compound; system; functional; remark; isotropic ¹⁷O hyperfine coupling [MHz]; principal ¹⁷O hyperfine value (smallest in size) [MHz]; principal ¹⁷O hyperfine value (middle in size) [MHz]; principal ¹⁷O hyperfine value (largest in size) [MHz]
InGaZnO4 (amorphous, low density, 4.75 g/cm³); "O atom (neighbours In at 2.05 Å (which has 3 O), In at 2.06 Å (5 O), In at 2.09 Å (4 O); 4.13 Å from the defect) at an O vacancy (charge +1; the missing O was bonded to 2 In and 1 Zn; nearest metals In at 2.1 Å, Zn at 2.4 Å, Zn at 2.8 Å, Zn at 3.7 Å and Ga at 4.0 Å)"; HSE06 on r2SCAN geometries; "not checked against measurements; a learned potential made the glass; this form is never the stable one in HSE06"; -54.6; -42.8; -43.1; -77.9